[r2SCAN-L] Pb2CdSe2Te (space group P-3m1): heat of formation = -0.58 eV/atom
[PET-OMAD-S (machine-learned potential)] Ga5N2P3 (space group Imm2): mean atomic volume = 16.1 Å³/atom
[r2SCAN meta-GGA] tetragonal YNbO4 (space group I41/a), -1.5% uniaxial strain along [001]: static dielectric constant = 19.2
[PET-OMat-S (machine-learned potential)] GeC (space group R-3m), -1% biaxial strain in the (0001) plane: mean atomic volume = 12.3 Å³/atom
[PET-OMAD-S (machine-learned potential)] Hg7SeTe6 (space group R3m): VRH shear modulus G = 10.91 GPa, polycrystalline Young's modulus (Hill) = 30.07 GPa, C11 = 60.89 GPa, C12 = 33.94 GPa, C13 = 28.45 GPa, C33 = 64.57 GPa
[PET-MAD-S 1.6 (machine-learned potential)] MgZn3S4 (space group R3m), on the lattice of MgZn3Se4 (remark: without LO-TO splitting): top zone-centre optical mode = 325 cm-1
[r2SCAN meta-GGA] Ti4MoNi (space group P4/mmm): mean atomic volume = 15.3 Å³/atom
[PET-OMAD-S (machine-learned potential)] B2NP (space group P-4m2): heat of formation = -0.38 eV/atom
[r2SCAN+D3(BJ)-ATM] RbPdO6Br (space group P312), on the lattice of CsPdO6Br: static dielectric constant = 9.2
[HSE06 hybrid DFT] SrCaZr2N4 (space group P4mm), on the lattice of SrCaTi2N4: calculated band-gap energy = 2.16 eV
[r2SCAN meta-GGA] Al2PAs (space group P3m1), at 1 GPa: relative change in volume ΔV/V0 = -1.165 %
[DFT (PBEsol)] MgCd2Sn2Se5 (space group R3m) (remark: without LO-TO splitting): top zone-centre optical mode = 242 cm-1
[r2SCAN meta-GGA] Ti2CP (space group P63/mmc): N(E) within ~0.2 eV of EF = 0.542 states/eV per atom
[DFT (PBEsol)] CaZrIr2 (space group P4/mmm): mean atomic volume = 18.4 Å³/atom
[PET-MAD-S 1.6 (machine-learned potential)] TaIr2Cu (space group I4/mmm), +0.8% biaxial strain in the (001) plane: ΔE vs. the undeformed cell = 1.205 meV per atom, average of the two in-plane principal stresses (tension taken as positive) = 1.726 GPa
[DFT-LDA] MgPb2Sn3Te6 (space group C2/m): average electron effective mass = 0.18 m_0
[EAM (force field)] CoMo3 (space group C2/m): max. Γ phonon freq. (computed cell) = 284.4 cm-1
[SCAN+rVV10] CdHfO3 (space group R-3): mean atomic volume = 12.9 Å³/atom
[DFT-LDA] LaAuOS (space group Cmme): calculated minimum direct band gap = 0.839 eV
[DFT (PBEsol)] Ga5AlN2As4 (space group P3m1): heat of formation = -0.14 eV/atom
[r2SCAN meta-GGA] VNb2 (space group I4/mmm): calculated band-gap energy = 0.00 eV
[vdW-DF-cx] MoNi2Zn (space group P4/mmm) (remark: without LO-TO splitting): top zone-centre optical mode = 285 cm-1
[r2SCAN meta-GGA] Rb3Sc2AlSb3H3 (space group R3) (remark: doubtful): direction-averaged hole mass mh (harmonic mean) = 3.381 m_0
[SevenNet-0 (machine-learned potential)] Sb2ZrO5 (space group Cmc21): heat of formation = -2.04 eV/atom